Computed values

DFT (r2SCAN) gives a Si dangling bond (backed by two Si and one O) near the interface of Al2O3 on Si(001) (0.6 Å into the Si from interface 1, the upper (001) face of Si against Al2O3, total charge +1, reaction: Si-H + H in a bond of the channel → bare Si + H2) (remark: one path at one site in one model; an end point may not be fully relaxed; more than one step, with one saddle converged; the same calculation in HSE06 missed its lab check) an energy of the transition state relative to the neutral dangling bond alone, H2 in the gas and a hole at the valence edge of Si of 0.56 eV. DFT (r2SCAN) gives a near-interface Si dangling bond with two O and one Si back-bonds at SiO2 on Si(001) (model 2) (0.9 Å into the amorphous SiO2 from interface 1, total charge +1, reaction: Si-H + H on an anion → bare Si + H2) (remark: one path at one site in one model; the bonds that change differ from those named; the same calculation in HSE06 missed its lab check) an energy of the transition state relative to the neutral dangling bond alone, H2 in the gas and a hole at the valence edge of Si of 0.07 eV.